RPBE on r2SCAN geometries predicts that Ga_Al at the (111) intrinsic stacking fault in Al [Fm-3m] (remark: not checked against measurements) has a segregation energy (on the site nearest the fault plane, negative if bound) of -0.033 eV.

PBEsol on r2SCAN geometries gives vanadium at a substitutional copper site at the extrinsic stacking fault on the (111) plane in Cu [Fm-3m] (remark: not checked against measurements) a segregation energy (on the site nearest the fault plane, negative if bound) of 0.000 eV and a segregation energy (on the lowest site near the fault, negative if bound) of -0.006 eV.

PBEsol on r2SCAN geometries gives substitutional Bi on the Rh site at the maximum of the generalized stacking fault energy (GSFE) curve for 1/6[11-2] slip on the (111) plane in Rh [Fm-3m] (remark: not checked against measurements) a segregation energy (on the site nearest the fault plane, negative if bound) of -0.296 eV.

RPBE on rescaled rev-vdW-DF2 geometries predicts that B in place of one Si atom in the top plane of the Co/Si-terminated CoSi(100) surface (remark: the same calculation in rev-vdW-DF2 missed its lab check on pure metals) has a segregation energy (from the like site 4.4 Å deep, negative if this site is favored) of -0.20 eV.

r2SCAN meta-GGA predicts that nickel on the scandium sublattice at an SISF on (111) in Al3Sc [Pm-3m] (1/3[-1-12] translation across the fault plane) (remark: not checked against measurements; the reference site may not be converged; a lower structure may be missing) has a segregation energy (on the site nearest the fault plane, negative if bound) of -0.466 eV and a change in the fault energy per 1% of sites (estimated for a dilute random solution) of -8.3 mJ/m².

r2SCAN meta-GGA gives interstitial He at the single Shockley stacking fault (4,2) on (0001) in SiC [P63mc] (6H polytype, Zhdanov numbers counted towards the Si face, charge 0) (remark: not checked against measurements) a segregation energy (on the lowest site in or beside the fault, negative if bound) of 0.000 eV.

r2SCAN meta-GGA predicts that ruthenium replacing aluminum at the fault corresponding to the peak of the [001](110) GSFE curve of RuAl [Pm-3m] (remark: not checked against measurements; the reference site may not be converged; this method probably overstates the magnetism; the straight path's top, though a path that relaxes sideways is lower) has a segregation energy (on the site nearest the fault plane, negative if bound) of 0.943 eV and a segregation energy (on the lowest site near the fault, negative if bound) of 0.015 eV.

HSE06 on r2SCAN geometries (VASP) predicts that P on Ge's site at the extrinsic stacking fault on (111) in Ge [Fd-3m] (charge +1) (remark: not checked against measurements) has a segregation energy (on the site nearest the fault plane, negative if bound) of -0.017 eV and a segregation energy (on the lowest site near the fault, negative if bound) of -0.017 eV.

r2SCAN meta-GGA gives Sc substituting for Al at the I2 intrinsic stacking fault on (0001) in AlN [P6_3mc] (defect charge of 0) (remark: not checked against measurements) a segregation energy (on the site nearest the fault plane, negative if bound) of 0.072 eV, a segregation energy (on the lowest site near the fault, negative if bound) of -0.024 eV and a change in the fault energy per 1% of sites (estimated for a dilute random solution) of 6.7 mJ/m².

PBEsol on r2SCAN geometries predicts that iron on an indium site at an I1-type (0001) stacking fault in InN [P6_3mc] (defect charge of 0) (remark: not checked against measurements) has a segregation energy (on the site nearest the fault plane, negative if bound) of 0.018 eV and a segregation energy (on the lowest site near the fault, negative if bound) of -0.013 eV.

PBEsol on r2SCAN geometries gives Si_Al at the (112) APB in NiAl [Pm-3m] (1/2[11-1] translation across the fault plane) (remark: not checked against measurements) a segregation energy (on the site nearest the fault plane, negative if bound) of -0.062 eV and a segregation energy (on the lowest site near the fault, negative if bound) of -0.136 eV.

PBEsol on r2SCAN geometries predicts that Cr_Al at the (110) APB in RhAl [Pm-3m] (fault vector 1/2[1-11], slid laterally off the ideal configuration) (remark: not checked against measurements) has a segregation energy (on the site nearest the fault plane, negative if bound) of 0.059 eV.

RPBE on r2SCAN geometries predicts that Re on Ru's site at the top of the slip by 1/3[1-100] on (0001) in Ru [P63/mmc] (remark: not checked against measurements; the reference site may not be converged) has a segregation energy (on the site nearest the fault plane, negative if bound) of 0.056 eV and a segregation energy (on the lowest site near the fault, negative if bound) of -0.045 eV.

RPBE on rescaled rev-vdW-DF2 geometries predicts that N_Si in TiSi2(111) (C54 phase, Si termination, depth 0.6 Å) (a < b < c setting, N relaxes off-site) (remark: the same calculation in rev-vdW-DF2 missed its lab check on pure metals; the clean surface is partly reconstructed; metastable, as a structure with a displaced host atom lies lower; reference state: metastable, as a structure with a displaced host atom lies lower) has a segregation energy (from the like site 4.4 Å deep, negative if this site is favored) of -1.85 eV.

HSE06 on r2SCAN geometries (VASP) gives carbon at a substitutional gallium site at the extrinsic stacking fault on the (111) plane in GaAs [F-43m] (defect charge of +1) (remark: not checked against measurements; uncertain by about 0.005 eV from the potential step across the fault) a segregation energy (on the site nearest the fault plane, negative if bound, from the side of the polar fault on which the guest's energy is lower) of -0.017 eV and a segregation energy (on the lowest site near the fault, negative if bound, from the side of the polar fault on which the guest's energy is lower) of -0.033 eV.

r2SCAN meta-GGA predicts that Nb on Pt's site at the intrinsic stacking fault on (111) in Pt [Fm-3m] (remark: not checked against measurements) has a segregation energy (on the site nearest the fault plane, negative if bound) of -0.088 eV.